When triclinic ZnVSF5 [#2] is calculated with r2SCAN+U shifted to the HSE06 gap, the zero-frequency electronic refractive index is 1.64, the ε∞ is 2.70, the static electronic birefringence is 0.327, the refractive-index anisotropy at 589 nm is 1.308, the direct absorption edge (α = 1 μm⁻¹) is 1.76 eV and the computed absorption onset relative to the band gap is 0.00 eV.

When C20H14Br2O2 [P-1] is calculated with r2SCAN+rVV10 shifted to the HSE06 gap, the zero-frequency electronic refractive index is 1.84, the ε∞ is 3.40, the refractive index n (λ = 589 nm) is 1.91, the static electronic birefringence is 0.292, the refractive-index anisotropy at 589 nm is 0.329 and the Abbe number is 17.

When ZnTe6O13 [R-3] is calculated with r2SCAN shifted to the HSE06 gap, the zero-frequency electronic refractive index is 2.19, the ε∞ is 4.80, the refractive index n (λ = 589 nm) is 2.27, the static electronic birefringence is 0.077, the refractive-index anisotropy at 589 nm is 0.097 and the Abbe number is 21.

We ran r2SCAN shifted to the HSE06 gap on monoclinic Na2Li2P2S6 [#12] and found that its zero-frequency electronic refractive index is 2.08, its ε∞ is 4.31, its refractive index n (λ = 589 nm) is 2.15, its static electronic birefringence is 0.134, its refractive-index anisotropy at 589 nm is 0.144 and its Abbe number is 21.

We ran r2SCAN shifted to the HSE06 gap+SOC on Bi2MgS4 [R-3m] and found that its zero-frequency electronic refractive index is 3.29, its ε∞ is 10.8, its refractive index n (λ = 589 nm) is 3.84, its static electronic birefringence is 0.163, its refractive-index anisotropy at 589 nm is 0.184 and its direct absorption edge (α = 1 μm⁻¹) is 1.20 eV.

We ran r2SCAN shifted to the HSE06 gap on orthorhombic K2Ag2SiS4 [#70] and found that its zero-frequency electronic refractive index is 2.13, its ε∞ is 4.54, its refractive index n (λ = 589 nm) is 2.22, its static electronic birefringence is 0.066, its refractive-index anisotropy at 589 nm is 0.073 and its Abbe number is 18.

We ran r2SCAN+rVV10 shifted to the HSE06 gap on monoclinic ZrSn2F8 [#12] and found that its zero-frequency electronic refractive index is 1.82, its ε∞ is 3.32, its refractive index n (λ = 589 nm) is 1.86, its static electronic birefringence is 0.026, its refractive-index anisotropy at 589 nm is 0.031 and its Abbe number is 31.

We ran r2SCAN+U shifted to the HSE06 gap on triclinic Fe5W(PO4)6 [#1] and found that its zero-frequency electronic refractive index is 1.86, its ε∞ is 3.46, its refractive index n (λ = 589 nm) is 1.98, its static electronic birefringence is 0.044, its refractive-index anisotropy at 589 nm is 0.134 and its direct absorption edge (α = 1 μm⁻¹) is 1.95 eV.

We ran r2SCAN shifted to the HSE06 gap on monoclinic NiTiVS4 [#8] and found that its zero-frequency electronic refractive index is 4.10, its ε∞ is 16.8, its refractive index n (λ = 589 nm) is 3.70, its static electronic birefringence is 0.494, its refractive-index anisotropy at 589 nm is 0.323 and its direct absorption edge (α = 1 μm⁻¹) is 1.06 eV.

We ran r2SCAN+rVV10 shifted to the HSE06 gap on TaBr2F2 [Immm] and found that its zero-frequency electronic refractive index is 2.05, its ε∞ is 4.20, its refractive index n (λ = 589 nm) is 2.14, its static electronic birefringence is 0.515, its refractive-index anisotropy at 589 nm is 0.641 and its Abbe number is 15.

When trigonal La2GeAt2 [#164] is calculated with r2SCAN+rVV10 shifted to the HSE06 gap, the zero-frequency electronic refractive index is 3.38, the ε∞ is 11.4, the refractive index n (λ = 589 nm) is 2.75, the static electronic birefringence is 0.659, the refractive-index anisotropy at 589 nm is 0.349 and the direct absorption edge (α = 1 μm⁻¹) is 0.74 eV.

We ran r2SCAN+U shifted to the HSE06 gap on monoclinic Ba5Co5O13Cl [#12] and found that its zero-frequency electronic refractive index is 2.29, its ε∞ is 5.25, its refractive index n (λ = 589 nm) is 2.50, its static electronic birefringence is 0.160, its refractive-index anisotropy at 589 nm is 0.181 and its direct absorption edge (α = 1 μm⁻¹) is 1.96 eV.

We ran r2SCAN shifted to the HSE06 gap on orthorhombic NaLi2AgS2 [#72] and found that its zero-frequency electronic refractive index is 2.10, its ε∞ is 4.42, its refractive index n (λ = 589 nm) is 2.20, its static electronic birefringence is 0.050, its refractive-index anisotropy at 589 nm is 0.048 and its Abbe number is 16.

We ran r2SCAN+U shifted to the HSE06 gap on triclinic Li3Ni2Fe2O8 [#2] and found that its zero-frequency electronic refractive index is 2.51, its ε∞ is 6.29, its refractive index n (λ = 589 nm) is 3.00, its static electronic birefringence is 0.344, its refractive-index anisotropy at 589 nm is 0.820 and its direct absorption edge (α = 1 μm⁻¹) is 1.72 eV.

We ran r2SCAN+rVV10 shifted to the HSE06 gap on monoclinic C6H3ClN2O5 [#4] and found that its zero-frequency electronic refractive index is 1.90, its ε∞ is 3.61, its refractive index n (λ = 589 nm) is 2.04, its static electronic birefringence is 0.421, its refractive-index anisotropy at 589 nm is 0.607 and its direct absorption edge (α = 1 μm⁻¹) is 2.69 eV.

We ran r2SCAN shifted to the HSE06 gap+SOC on Bi2HfS5 [Cmcm] and found that its zero-frequency electronic refractive index is 3.23, its ε∞ is 10.4, its refractive index n (λ = 589 nm) is 3.99, its static electronic birefringence is 0.295, its refractive-index anisotropy at 589 nm is 0.635 and its direct absorption edge (α = 1 μm⁻¹) is 1.58 eV.

We ran r2SCAN+rVV10 shifted to the HSE06 gap on Pb6LaO7Br [Cmcm] and found that its zero-frequency electronic refractive index is 2.32, its ε∞ is 5.40, its refractive index n (λ = 589 nm) is 2.46, its static electronic birefringence is 0.059, its refractive-index anisotropy at 589 nm is 0.080 and its Abbe number is 12.

When trigonal Na3LiBe2H8 [#164] is calculated with r2SCAN shifted to the HSE06 gap, the zero-frequency electronic refractive index is 1.69, the ε∞ is 2.85, the refractive index n (λ = 589 nm) is 1.72, the static electronic birefringence is 0.022, the refractive-index anisotropy at 589 nm is 0.024 and the Abbe number is 30.

When stannite-type Cu2HgSiTe4 is calculated with r2SCAN+rVV10 shifted to the HSE06 gap, the zero-frequency electronic refractive index is 3.42, the ε∞ is 11.7, the refractive index n (λ = 589 nm) is 4.17, the static electronic birefringence is 0.011, the refractive-index anisotropy at 589 nm is 0.130 and the direct absorption edge (α = 1 μm⁻¹) is 0.93 eV.

We ran r2SCAN+rVV10 shifted to the HSE06 gap on C3H2N2O3 [P21/c] and found that its zero-frequency electronic refractive index is 1.68, its ε∞ is 2.81, its refractive index n (λ = 589 nm) is 1.71, its static electronic birefringence is 0.203, its refractive-index anisotropy at 589 nm is 0.222 and its Abbe number is 30.

When rhombohedral Ca2YPaO6 [#146] is calculated with r2SCAN shifted to the HSE06 gap, the zero-frequency electronic refractive index is 1.88, the ε∞ is 3.54, the refractive index n (λ = 589 nm) is 1.91, the static electronic birefringence is 0.016, the refractive-index anisotropy at 589 nm is 0.016 and the Abbe number is 44.

We ran r2SCAN+rVV10 shifted to the HSE06 gap on trigonal SrInPuBr6 [#163] and found that its zero-frequency electronic refractive index is 1.83, its ε∞ is 3.36, its refractive index n (λ = 589 nm) is 1.88, its static electronic birefringence is 0.032, its refractive-index anisotropy at 589 nm is 0.035 and its direct absorption edge (α = 1 μm⁻¹) is 2.88 eV.

We ran r2SCAN shifted to the HSE06 gap on trigonal Na2LiRhH6 [#164] and found that its zero-frequency electronic refractive index is 1.80, its ε∞ is 3.23, its refractive index n (λ = 589 nm) is 1.85, its static electronic birefringence is 0.056, its refractive-index anisotropy at 589 nm is 0.064 and its Abbe number is 22.

When triclinic ordered TcSe0.5S1.5 [#2] is calculated with r2SCAN+rVV10 shifted to the HSE06 gap, the zero-frequency electronic refractive index is 3.67, the ε∞ is 13.4, the refractive index n (λ = 589 nm) is 4.67, the static electronic birefringence is 0.995, the refractive-index anisotropy at 589 nm is 2.107 and the direct absorption edge (α = 1 μm⁻¹) is 1.43 eV.